Crystal  System  Functional  Remark  Harmonic wavenumber [cm⁻¹]
alpha-cristobalite SiO<sub>2</sub> (101) surface carrying 4.9 × 10¹⁴ single silanols/cm²  band of the Mo-O stretch of OH bonded to Mo (one mode per cell) at the reacting site before the step O-MoCl3(OH)* + H2O → O-MoCl2(OH)2* + HCl (earlier: MoCl5 binds at O-H and loses Cl as HCl, then H2O replaces the grafted group's Cl with OH, releasing HCl), cell area 1.6 nm²  PBEsol  such values missed their lab check in r2SCAN+rVV10; less sure, as it couples to atoms that were held  733